Simulation summary

At the LDA level, orthorhombic Si2CGe (space group Cmm2, #35) (+2% [001] uniaxial strain) shows a DOS near EF (about ±0.4 eV) of 0.059 states/eV per atom.
According to rev-vdW-DF2, Nb2W2S7Te (space group P3m1) has a DOS near EF (about ±0.4 eV) of 0.439 states/eV per atom.
At the r²SCAN level, ZrMo6P4 (space group P-6m2) (on the lattice of ZrFe6P4) shows a DOS near EF (about ±0.4 eV) of 0.617 states/eV per atom.
According to GGA-PBEsol, monoclinic Ni3PdPt4Ga4 (space group Cm, #8) has a DOS near EF (about ±0.4 eV) of 0.580 states/eV per atom.
At the MS0 level, GeIn4STe6 (space group P-3m1) shows a DOS near EF (about ±0.4 eV) of 0.283 states/eV per atom.
According to GGA-PBEsol, orthorhombic Sn2Si4C5Ge (space group Pmm2, #25) has a DOS near EF (about ±0.4 eV) of 0.091 states/eV per atom, a G_VRH of 89.55 GPa, a Hill-averaged Young's modulus of 223.0 GPa, an isotropic Poisson ratio (VRH) of 0.245, a Vickers hardness HV from an empirical formula of 13.52 GPa and a polycrystalline longitudinal sound velocity of 7.292 km/s.
According to HSE, tetragonal NbMnNi2 (space group I4/mmm, #139) (120° spin spiral) has a DOS near EF (about ±0.4 eV) of 0.467 states/eV per atom and a largest atomic spin magnetic moment of 3.445 μB.
According to r2SCAN+D3(BJ), trigonal Zr2Pt2Se5Te3 (space group P3m1, #156) has a DOS near EF (about ±0.4 eV) of 0.285 states/eV per atom.
At the TM level, PdPtB (space group Fdd2) shows a DOS near EF (about ±0.4 eV) of 0.270 states/eV per atom.
At the GGA-PBEsol level, orthorhombic BaCu4Se3 (space group Cmcm, #63) (biaxial ε∥ = +3%, (100) plane) shows a DOS near EF (about ±0.4 eV) of 0.118 states/eV per atom, an energy relative to the unstrained structure of 10.33 meV atom⁻¹ and a ⟨σ∥⟩ (tension positive) of 2.798 GPa.
According to GGA-PBEsol, tetragonal Co2Ni2GeSi (space group P4/mmm, #123) (in the Ni2Pd2GeSi lattice) has a DOS near EF (about ±0.4 eV) of 1.011 states/eV per atom, a spin polarisation near the Fermi level of -25.15 % and a largest atomic spin magnetic moment of 0.342 μB.
According to r²SCAN, tetragonal URuGa5 (space group P4/mmm, #123) has a DOS near EF (about ±0.4 eV) of 0.625 states/eV per atom and a largest atomic spin magnetic moment of 2.221 μB.
According to vdW-DF2, trigonal Ba6NiCu (space group P-31c, #163) has a DOS near EF (about ±0.4 eV) of 0.744 states/eV per atom.
At the BLYP level, cubic LuNi6Se8 (space group Fm-3m, #225) (in the LuCu6Se8 lattice) shows a DOS near EF (about ±0.4 eV) of 1.011 states/eV per atom.
According to HSE, monoclinic La6Sb3PSe2 (space group C2/m, #12) (in the La6As3PSe2 lattice) has a DOS near EF (about ±0.4 eV) of 0.270 states/eV per atom.
According to PBEsol+SOC, Mn2CoSi3 (space group Cmmm) has a DOS near EF (about ±0.4 eV) of 0.646 states/eV per atom, a largest atomic spin magnetic moment of 1.717 μB and a maximum magnitude of the site-projected orbital moment of 0.040 μB.
At the vdW-DF-C09 level, monoclinic Ir4Mn (space group C2/m, #12) shows a DOS near EF (about ±0.4 eV) of 0.952 states/eV per atom and a largest atomic spin magnetic moment of 2.071 μB.
At the HSE level, tetragonal Gd3ZrO (space group P-4m2, #115) shows a DOS near EF (about ±0.4 eV) of 0.612 states/eV per atom and a largest atomic spin magnetic moment of 7.149 μB.
At the r2SCAN+SOC level, monoclinic Pd8Sn2Bi (space group C2/m, #12) shows a DOS near EF (about ±0.4 eV) of 0.431 states/eV per atom.
At the GGA-PBEsol level, orthorhombic Mo3Pt5 (space group Pbam, #55) shows a DOS near EF (about ±0.4 eV) of 1.011 states/eV per atom, a G_VRH of 133.4 GPa, a Hill-averaged Young's modulus of 347.5 GPa, a structural energy difference relative to the P4/mmm form of 95.72 meV atom⁻¹, an isotropic Poisson ratio (VRH) of 0.302 and a polycrystalline longitudinal sound velocity of 5.186 km/s.
According to GGA-PBEsol, orthorhombic Sc3Hf2TaCo6 (space group Cmmm, #65) has a DOS near EF (about ±0.4 eV) of 0.823 states/eV per atom, a spin polarisation near the Fermi level of 2.88 %, a G_VRH of 58.24 GPa, a Hill-averaged Young's modulus of 153.6 GPa, a largest atomic spin magnetic moment of 0.649 μB and an isotropic Poisson ratio (VRH) of 0.319.
According to r²SCAN, trigonal Pd3AgCu4In4 (space group P3m1, #156) has a DOS near EF (about ±0.4 eV) of 0.314 states/eV per atom.
According to r²SCAN, Rh4AuMg3 (space group P4/mmm) has a DOS near EF (about ±0.4 eV) of 0.822 states/eV per atom.
At the GGA-PBEsol level, Ga8Si3GeO4 (space group C2) (+3% biaxial strain in the (100) plane, other dimensions held) shows a DOS near EF (about ±0.4 eV) of 0.120 states/eV per atom, an energy relative to the unstrained structure of 18.05 meV atom⁻¹ and a ⟨σ∥⟩ (tension positive) of 5.574 GPa.